Cs2I3Br in Cm by WC (remark: doubtful: it includes the strain energy of another functional's geometry) => energy of mixing ΔE_mix (reference states: CsBr₂ and CsI₂, both in space group C2/m) -20.30 meV/atom